Calculated properties

elementary step *CH<sub>3</sub>CH<sub>2</sub>OH → *CH<sub>2</sub>CH<sub>2</sub>OH + *H on Ir(111) in the presence of 1.9 adsorbed MeCp per nm², 1.61 nm² cell by RPBE//rev-vdW-DF2 => reverse activation barrier from the separately adsorbed products 0.96 eV
the reaction Si2H6* → SiH3SiH2* + H* on Si-terminated NbSi2(10-12) precovered with 7.8 CH3 per nm², 1.53 nm² cell by r2SCAN+rVV10//rev-vdW-DF2 (remark: the same calculation in rev-vdW-DF2 missed its lab check on clean surfaces' barriers; the surface itself rearranges; the layer rearranges into a higher form than its reference, and a lower one may exist; may include a further rebuilding of the surface; only an estimate, as no saddle converged) => reverse activation barrier from the separately adsorbed products 0.89 eV